* Si-Si oxidation in SiH(OH)₂-SiH₃ (Si cluster model) by aqueous H₂O₂ + HF, 3 additional explicit water molecules, 1 M preassociated etchant, stepwise oxidation: r²SCAN-D4/SMD//B3LYP-D4 (remark: this method missed its lab check; in ωB97M-V/SMD it lies below a neighboring minimum, so is no barrier from that side) ΔG‡(TS1) vs. separated reactants (Si–O formation + H transfer, 25 °C) 44.9 kJ/mol
* NH₃-promoted aqueous Ge-Ge hydrolysis in germanium modeled as the Ge(GeH₃)₂(OH)-GeH₃ cluster, 3 additional explicit water molecules, 1 M etchant, associative mechanism: ωB97M-V/C-PCM//B3LYP-D4 (remark: this method missed its lab check; in ωB97M-V/SMD it lies below a neighboring minimum, so is no barrier from that side) ΔG‡(TS1) vs. separated reactants (Ge–O formation + H transfer, 25 °C) 55.1 kJ/mol
* Si-N bond-breaking reaction in wet etching of silicon nitride by aqueous HF plus H₃O⁺ (cluster model SiF₃-NHSiF₃), associative mechanism, 3 additional explicit waters, preformed etchant complex at 1 mol/L: r²SCAN-D4/SMD//B3LYP-D4 (remark: this method missed its lab check; in ωB97M-V/SMD it lies below a neighboring minimum, so is no barrier from that side) ΔG‡(TS1) vs. separated reactants (Si–F formation + H transfer, 25 °C) 22.7 kJ/mol
* the aqueous cleavage of the Si-O bond of Si(OH)F2-OH by water, 3 further explicit waters, in pure water, associative path: DLPNO-CCSD(T)/CBS//B3LYP-D4 plus ωB97M-V/SMD solvation (remark: this method missed its lab check; the vibrations don't confirm a saddle) ΔG_TS1 relative to the sum of the isolated reactants (Si–O bond making, T = 25 °C) 29.3 kJ/mol, free energy of the Si–O bond-breaking transition state TS4 relative to the isolated reactants at 25 °C 28.1 kJ/mol
* aqueous Si(OSiH₃)F₂-OSiH₃ + F⁻ reaction (Si–O cleavage, SiO₂ cluster model), 2 additional explicit water molecules, 1 M etchant, associative mechanism: LC-ωPBE-D3(BJ)/SMD//B3LYP-D4 (remark: this method missed its lab check; no saddle was found, so a constrained structure stands in for it; in ωB97M-V/SMD it lies below a neighboring minimum, so is no barrier from that side) ΔG_TS1 relative to the sum of the isolated reactants (Si–F bond making, T = 25 °C) 34.6 kJ/mol
* aqueous cleavage of the B-N bond of B(NH₂)(OH)-NHB(NH₂)₂ (a cluster model of boron nitride) by water, +3 explicit H2O, pure H2O, associative: LC-ωPBE-D3(BJ)/SMD//B3LYP-D4 (remark: this method missed its lab check; in ωB97M-V/SMD it lies below a neighboring minimum, so is no barrier from that side) ΔG_TS1 relative to the sum of the isolated reactants (B–O bond making, T = 25 °C) 78.3 kJ/mol, Gibbs energy ΔG of transition state 3 (hydrogen transfer step) with respect to infinitely separated reactants at 25 °C 21.2 kJ/mol
* the aqueous cleavage of the Si-Si bond of SiH(OSiH3)(SiH3)-SiH3 (a cluster model of silicon's native oxide) by HF2⁻, 3 further explicit waters, etchant at 1 mol/L, associative path: ωB97M-V/C-PCM//B3LYP-D4 (remark: this method missed its lab check; no saddle was found, so a constrained structure stands in for it; in ωB97M-V/SMD it lies below a neighboring minimum, so is no barrier from that side) ΔG_TS1 relative to the sum of the isolated reactants (Si–F bond making, T = 25 °C) 34.1 kJ/mol
* aqueous cleavage of the Hf-O bond of Hf(OH)3-OTi(OH)3 (a cluster model of doped or mixed HfO2) by F⁻, with 3 extra explicit water molecules and 1 M etchant, route where the new group first attaches to the metal: LC-ωPBE-D3(BJ)/SMD//B3LYP-D4 (remark: this method missed its lab check; includes the metal's uptake of water; the metal may hold too few waters; forms with a further bridge, which can be much lower, were left out) ΔG_TS1 relative to the sum of the isolated reactants (Hf–F bond making, T = 25 °C) -3.5 kJ/mol, Gibbs energy with respect to the infinitely separated reactants of the intermediate with the bond intact and a new group other than water coordinated to the metal at 25 °C -68.5 kJ/mol, free energy of the second transition state (Hf–O bond breaking) relative to the isolated reactants at 25 °C -7.1 kJ/mol, ΔGPC relative to isolated reactants (T = 25 °C) -41.9 kJ/mol